Calculated properties

rVV10 run on PtWSe4 in P3m1 finished: E_f = -0.22 eV per atom
DFT-PBE run on AlSn3 in P-6m2 finished: E_f = 0.14 eV per atom
PBE+D3(BJ) run on VWS4 in P-6m2 finished: E_f = -0.97 eV per atom
PBE+D3(BJ) run on WTaAs2Cl2 in P-6m2 finished: E_f = -0.08 eV per atom